Computed values

rVV10 run on triclinic C18H10Cl2O2S2 [P-1, no. 2], uniaxial [100] strain of +1.5% (remark: doubtful) finished: electron band mass = 4.60 m_0
r2SCAN run on Mn2TiS4 [Cm], +1.6% biaxial strain in the (001) plane finished: total magnetic moment per atom = 1.43 μB/atom
PBEsol run on WS2, nanosheet, +1% in-plane biaxial strain finished: strain energy = 2.983 meV/atom, average in-plane stress (tensile positive) = 1.792 N/m
PBEsol run on In5Ga3Te8 [Pm], +1.5% biaxial strain in the (001) plane finished: cell parameter a = 4.469 Å, lattice parameter b = 4.380 Å, c = 23.24 Å, crystallographic density D_x = 6.585 g/cc, mean distance to the closest neighbouring atom = 2.801 Å, smallest first-neighbour distance of tellurium = 2.699 Å
HSEsol run on orthorhombic PbZn2O3 [Immm, no. 71] finished: cell volume per atom = 12.2 A^3/atom
rev-vdW-DF2 run on hexagonal WMoSe4 [P-6m2, no. 187], ordered P-6m2 structure with 0% unlike-atom pairs finished: cell volume per atom = 20.6 A^3/atom
PET-MAD-S 1.6+D3(BJ) (machine-learned potential) run on tetragonal RuIn3 [P42/mnm, no. 136] finished: cell volume per atom = 22.0 A^3/atom
HSE06 run on monoclinic Cu2CdGeS3Te [Cm, no. 8] finished: cell parameter a = 8.088 Å, lattice parameter b = 8.001 Å, c = 6.713 Å, crystallographic density D_x = 5.042 g/cc, mean distance to the closest neighbouring atom = 2.346 Å, conventional unit cell angle β = 125.6 deg
Stillinger-Weber (force field) run on Cd3Zn3S2Se4 [Pm], +0.8% biaxial strain in the (001) plane finished: strain energy = 1.288 meV/atom, average in-plane normal stress (+ tensile, − compressive) = 1.050 GPa
r2SCAN run on monoclinic InGaAl2P2SbAs [Cm, no. 8], under biaxial strain of -1% in the (010) plane finished: cell parameter a = 15.07 Å, lattice parameter b = 4.094 Å, c = 7.015 Å, crystallographic density D_x = 4.304 g/cc, mean distance to the closest neighbouring atom = 2.457 Å, smallest first-neighbour distance of gallium = 2.444 Å
BEEF-vdW run on tetragonal Fe5Zn4Si [P4/mmm, no. 123] (remark: doubtful: it includes the strain energy of another functional's geometry) finished: heat of formation = -0.01 eV/atom
PET-OMat-S (machine-learned potential) run on monoclinic Hf6Al2PN [C2/m, no. 12] (remark: without LO-TO splitting) finished: maximum zone-center phonon frequency (no LO-TO splitting) = 542 1/cm
r2SCAN run on Ni7Cd [Fm-3m], on the lattice of Ni7Zn (remark: doubtful) finished: VRH shear modulus G = 104.4 GPa, polycrystalline Young's modulus (Hill) = 276.9 GPa, stiffness matrix element C11 = 343.2 GPa, stiffness matrix element C12 = 227.0 GPa, stiffness matrix element C44 = 154.4 GPa, Poisson's ratio (Voigt–Reuss–Hill average) = 0.326
r2SCAN run on trigonal Ti3TaTl2C2 [P3m1, no. 156] finished: mean density of states in a window of roughly ±0.2 eV centred on E_F = 0.365 states/eV per atom, VRH shear modulus G = 89.68 GPa, polycrystalline Young's modulus (Hill) = 222.0 GPa, stiffness matrix element C11 = 265.4 GPa, stiffness matrix element C12 = 56.43 GPa, stiffness matrix element C13 = 95.72 GPa
HSE06 run on rhombohedral CaZn2Ga [R-3m, no. 166] finished: stiffness matrix element C33 = 54.82 GPa, stiffness matrix element C44 = 19.40 GPa, Poisson's ratio (Voigt–Reuss–Hill average) = 0.274, polycrystalline P-wave velocity = 4.060 km s⁻¹, polycrystalline transverse sound velocity = 2.265 km s⁻¹, elastic Debye temperature θ_D = 269.9 K
PET-OMat-S (machine-learned potential) run on monoclinic Mg2Al2CdS6 [C2/m, no. 12] finished: heat of formation = -1.05 eV/atom
PET-OMat-S (machine-learned potential) run on Cu4LiAl [C2/m] finished: cell volume per atom = 12.3 A^3/atom
LDA run on Hf2N2Se [P63/mmc], +1.6% biaxial strain in the (0001) plane finished: theoretical VBM–CBM gap = 0.48 eV
PET-OMat-S (machine-learned potential) run on rhombohedral V4TiC5 [R-3m, no. 166] finished: VRH shear modulus G = 201.1 GPa, polycrystalline Young's modulus (Hill) = 489.6 GPa, stiffness matrix element C11 = 547.7 GPa, stiffness matrix element C12 = 150.7 GPa, stiffness matrix element C13 = 166.6 GPa, stiffness matrix element C33 = 531.9 GPa
r2SCAN run on orthorhombic CdHg2Zn2S5 [C2221, no. 20] finished: electron band mass = 0.12 m_0
LDA run on Ru3Ni [Pmm2] finished: mean density of states in a window of roughly ±0.2 eV centred on E_F = 1.027 states/eV per atom, average Fermi velocity = 3.491 10⁵ m/s
GFN1-xTB (tight binding) run on spinel ZnGa2O4 [Fd-3m, no. 227], uniaxial [001] strain of +1.6% finished: strain energy = 0.566 meV/atom, uniaxial normal stress (compression negative) = 0.972 GPa
PET-MAD-S 1.6 (machine-learned potential) run on monoclinic Ca2GeS4 [P21/m, no. 11], uniaxial [001] strain of +1.2% finished: strain energy = 0.769 meV/atom, uniaxial normal stress (compression negative) = 0.868 GPa
PBEsol run on wurtzite GeC [P63mc], -2.25% biaxial strain in the (0001) plane, other dimensions held (remark: without LO-TO splitting) finished: maximum zone-center phonon frequency (no LO-TO splitting) = 783 1/cm
PET-OMat-S (machine-learned potential) run on triclinic Ag2CdGeSeTe3 [P1, no. 1] (remark: doubtful: a label or description may not fit the structure that was computed) finished: E − E(Cm order, 50% unlike pairs) = 0.069 meV/atom
vdW-DF-cx run on La2Pd3CuAl4 [P-4m2] (remark: doubtful) finished: mean density of states in a window of roughly ±0.2 eV centred on E_F = 0.719 states/eV per atom
GFN1-xTB (tight binding) run on monoclinic Al5GaNP3As2 [Pm, no. 6] finished: VRH shear modulus G = 33.12 GPa, polycrystalline Young's modulus (Hill) = 85.69 GPa, Poisson's ratio (Voigt–Reuss–Hill average) = 0.294, Vickers hardness predicted by an empirical model = 5.000 GPa, polycrystalline P-wave velocity = 5.962 km s⁻¹, polycrystalline transverse sound velocity = 3.222 km s⁻¹
HSE06 run on monoclinic Mg3InHf4Co6 [Pm, no. 6] finished: cell volume per atom = 16.0 A^3/atom
PBEsol run on trigonal Na2AgCoCl6 [P-3m1, no. 164] finished: crystallographic density D_x = 2.869 g/cc, mean distance to the closest neighbouring atom = 2.402 Å, cell parameter a = 6.567 Å, c = 6.592 Å, ⟨d⟩ from the Na site to its 9 NNs = 3.170 Å
r2SCAN-L run on hexagonal Hf3ZrC2S2 [P-6m2, no. 187], ordered P-6m2 structure with 20% unlike-atom pairs (remark: doubtful: it includes the strain energy of another functional's geometry) finished: relative energy vs. P3m1 ordering = -0.040 meV/atom
SevenNet-0 (machine-learned potential) run on Li3ScBi2 [P-3m1] finished: lowest zone-center optical phonon frequency (negative if imaginary) = 62.18 1/cm
SG4 run on tetragonal NbIr3Al2 [P4/mmm, no. 123] finished: stiffness matrix element C33 = 411.5 GPa, stiffness matrix element C44 = 166.3 GPa, Poisson's ratio (Voigt–Reuss–Hill average) = 0.269, polycrystalline P-wave velocity = 5.680 km s⁻¹, polycrystalline transverse sound velocity = 3.194 km s⁻¹, elastic Debye temperature θ_D = 438.2 K